gaseous PtBr2 (name: platinum dibromide) was studied in B2GP-PLYP-D3(BJ)//ωB97X-D3(BJ) (remark: not checked against measurements), where its vertical IE equals 10.09 eV, its vertical electron affinity equals 3.47 eV, its adiabatic electron affinity EA_ad equals 3.57 eV and its anion vertical detachment energy equals 3.75 eV.
Within CCSD(T)//ωB97X-D3(BJ), gaseous AlHI (name: hydridoiodoaluminium) (remark: not checked against measurements) is found to have a vertical IE of 7.87 eV, a vertical electron affinity of 1.36 eV, an adiabatic electron affinity EA_ad of 1.90 eV and an anion vertical detachment energy of 2.26 eV.
Within ωB97M-V//ωB97X-D3(BJ), gaseous Mo(EtCp)(CO)(NO) (name: carbonyl(ethylcyclopentadienyl)(nitrosyl)molybdenum) (remark: not checked against measurements; the double hybrid and the other functionals disagree) is found to have a vertical IE of 7.07 eV and an adiabatic IP of 6.64 eV.
Within B2GP-PLYP-D3(BJ)//ωB97X-D3(BJ), gaseous FeH2(CO) (name: carbonyldihydridoiron) (remark: not checked against measurements; a ground state's spin is unsure) is found to have a vertical IE of 8.88 eV and an adiabatic ionisation energy to the rearranged cation of 6.14 eV.
Within r2SCAN-D4//ωB97X-D3(BJ), gaseous TeCl(NHMe) (name: chloro(methylamido)tellurium) (remark: not checked against measurements) is found to have a vertical IE of 8.23 eV, an adiabatic IP of 7.93 eV, a vertical electron affinity of 0.24 eV, an adiabatic electron affinity EA_ad of 1.58 eV and an anion vertical detachment energy of 2.75 eV.
Within PBE0-D3(BJ)//ωB97X-D3(BJ), gaseous CpH (name: cyclopentadiene) is found to have a vertical IE of 8.45 eV and an adiabatic IP of 8.21 eV.
gaseous BCl(NEtMe) (name: chloro(ethylmethylamido)boron) was studied in r2SCAN-D4//ωB97X-D3(BJ) (remark: not checked against measurements), where its vertical IE equals 7.90 eV, its adiabatic IP equals 6.38 eV, its vertical electron affinity equals -0.10 eV, its adiabatic electron affinity EA_ad equals 0.34 eV and its anion vertical detachment energy equals 0.90 eV.
Within ωB97M-V//ωB97X-D3(BJ), gaseous InO(OH) (name: hydroxooxoindium) (remark: not checked against measurements) is found to have a vertical IE of 9.35 eV, an adiabatic IP of 9.13 eV, a vertical electron affinity of 0.69 eV and an adiabatic electron affinity EA_ad of 1.61 eV.
Within CCSD(T)//ωB97X-D3(BJ), gaseous AsMe (name: methylarsenic) (remark: not checked against measurements) is found to have a vertical IE of 8.70 eV, a vertical electron affinity of 0.64 eV, an adiabatic electron affinity EA_ad of 0.72 eV and an anion vertical detachment energy of 0.71 eV.
Within B2GP-PLYP-D3(BJ)//ωB97X-D3(BJ), gaseous PtI (name: platinum monoiodide) (remark: not checked against measurements; includes a large, rough spin-orbit shift) is found to have a vertical IE of 8.69 eV and an adiabatic electron affinity EA_ad of 2.36 eV.
gaseous PI (name: phosphorus monoiodide) was studied in CCSD(T)//ωB97X-D3(BJ) (remark: not checked against measurements), where its vertical IE equals 8.58 eV, its adiabatic IP equals 8.58 eV, its vertical electron affinity equals 1.30 eV, its adiabatic electron affinity EA_ad equals 1.43 eV and its anion vertical detachment energy equals 1.46 eV.
Within r2SCAN-D4//ωB97X-D3(BJ), gaseous Y(iPr-fmd)2 (name: bis(N,N'-diisopropylformamidinato)yttrium) (remark: not checked against measurements) is found to have a vertical IE of 4.49 eV and an adiabatic IP of 4.05 eV.
gaseous PGMEA (name: 1-methoxy-2-propyl acetate) was studied in B2GP-PLYP-D3(BJ)//ωB97X-D3(BJ), where its vertical IE equals 10.03 eV.
gaseous SiMe3Et (name: ethyltrimethylsilane) was studied in CCSD(T)//ωB97X-D3(BJ) (remark: not checked against measurements), where its vertical IE equals 10.06 eV and its adiabatic IP equals 8.93 eV.
gaseous Mg(NEt2)(OH) (name: (diethylamido)(hydroxo)magnesium) was studied in r2SCAN-D4//ωB97X-D3(BJ) (remark: not checked against measurements), where its vertical IE equals 7.19 eV, its adiabatic IP equals 6.97 eV, its adiabatic electron affinity EA_ad equals 0.39 eV and its anion vertical detachment energy equals 1.11 eV.
Within r2SCAN-D4//ωB97X-D3(BJ), gaseous W(C2H4)(CO)5 (name: pentacarbonyl(ethylene)tungsten) (remark: not checked against measurements) is found to have a vertical IE of 8.13 eV and an adiabatic IP of 8.08 eV.
gaseous SiMe3(NHMe) (name: trimethyl(methylamino)silane) was studied in r2SCAN-D4//ωB97X-D3(BJ) (remark: not checked against measurements), where its vertical IE equals 8.17 eV and its adiabatic IP equals 7.74 eV.
Within ωB97M-V//ωB97X-D3(BJ), gaseous ZrF(OH)2 (name: fluorodihydroxozirconium) (remark: not checked against measurements) is found to have a vertical IE of 7.01 eV, an adiabatic IP of 6.79 eV, a vertical electron affinity of 0.35 eV, an adiabatic electron affinity EA_ad of 0.46 eV and an anion vertical detachment energy of 0.76 eV.
Within CCSD(T)//ωB97X-D3(BJ), gaseous MoCl(NMe2) (name: chloro(dimethylamido)molybdenum) (remark: not checked against measurements) is found to have a vertical IE of 7.60 eV, an adiabatic IP of 6.90 eV and a vertical electron affinity of 0.78 eV.
Within ωB97M-V//ωB97X-D3(BJ), gaseous Ru(C4H6)(CO)2 (name: (butadiene)dicarbonylruthenium) (remark: not checked against measurements) is found to have a vertical IE of 8.07 eV, an adiabatic IP of 6.99 eV, a vertical electron affinity of 0.89 eV, an adiabatic electron affinity EA_ad of 1.20 eV and an anion vertical detachment energy of 1.52 eV.
Within B2GP-PLYP-D3(BJ)//ωB97X-D3(BJ), gaseous As(O)H (name: hydridooxoarsenic) (remark: not checked against measurements) is found to have a vertical IE of 10.29 eV, an adiabatic ionisation energy to the rearranged cation of 8.19 eV, a vertical electron affinity of 1.09 eV, an adiabatic electron affinity EA_ad of 1.26 eV and an anion vertical detachment energy of 1.28 eV.
Within PBE0-D3(BJ)//ωB97X-D3(BJ), gaseous EtCOOH (name: propionic acid) is found to have a vertical IE of 10.49 eV and an adiabatic IP of 10.06 eV.
gaseous isoprene (name: 2-methyl-1,3-butadiene) was studied in CCSD(T)//ωB97X-D3(BJ), where its vertical IE equals 9.06 eV and its adiabatic IP equals 8.82 eV.
gaseous MoH2Cl4 (name: tetrachlorodihydridomolybdenum) was studied in r2SCAN-D4//ωB97X-D3(BJ) (remark: not checked against measurements; the neutral has a lower form), where its vertical IE equals 9.80 eV, its adiabatic ionization potential (cation consists of loosely bound fragments) equals 7.15 eV, its vertical electron affinity equals 3.16 eV and its adiabatic electron affinity including structural rearrangement of the anion equals 3.62 eV.